crystal; case; functional; remark; excess normal force per unit width per face along the 5.04 Å cell edge (positive in tension) [N/m]; excess stress per surface transverse to the 5.04 Å cell edge (positive values tensile) [N/m]; magnitude of the excess shear stress per face along the 5.04 Å cell edge [N/m]
free-standing Hf0.5Zr0.5O2 slab (parent phase: polar orthorhombic Pca21, orientation: (001), cation layers: 6); c is the polar axis, cation planes alternate between Hf and Zr, per 1×2 cell of 53 Å²: 3 × F⁻ addition on the positive surface, 3 × O-to-F exchange on the negative surface; r2SCAN+rVV10; "not checked against measurements; includes the effect of the field from its faces' net charge; it may have no barrier to the lower form; only metastable"; 1.80; 0.72; 1.58